Computed values

When Li8BaAu (Pmmm) is calculated with r²SCAN+rVV10, the density is 2.80 g/cm³, the energy above competing phases is 58 meV/atom, the cohesive energy is 2.00 eV/atom and the states at Fermi level is 0.52 per eV per atom.
When claudetite (As2O3) (P21/c) is calculated with HSE06 hybrid DFT, the calculated band gap is 5.1 eV. In experiments on it, the band gap is 4.0 eV (monoclinic).